orthorhombic CaYAlSi in Amm2 by PBEsol → shear modulus 41 GPa, modulus of elasticity 101 GPa
triclinic HgOS in P1 by r²SCAN+rVV10 → shear modulus 10 GPa, modulus of elasticity 27 GPa
monoclinic NaBiTe2 in C2/c by r²SCAN+rVV10 → shear modulus 13 GPa, modulus of elasticity 32 GPa
monoclinic Ge2WO2F6 in Pc by r²SCAN+rVV10 → shear modulus 15 GPa, modulus of elasticity 36 GPa